Within r2SCAN+rVV10, ZnEt2 adsorbed on bare TiN(111), ending in Ti (molecular adsorbate, areal density 0.68 nm⁻²) (remark: the slab's magnetism is unchecked; the slab's magnetism is probably much exaggerated; at best metastable, as a reacted form is lower in r2SCAN+rVV10) is found to have a shortest bond length between an Zn atom of the adsorbate and an Ti atom of the surface of 2.50 Å, a shortest bond length between an C atom of the adsorbate and an Ti atom of the surface of 2.41 Å, a shortest bond length between an H atom of the adsorbate and an Ti atom of the surface of 1.98 Å, a largest Zn-C bond length change upon adsorption of 0.280 Å and a largest C-H bond length change upon adsorption of 0.120 Å.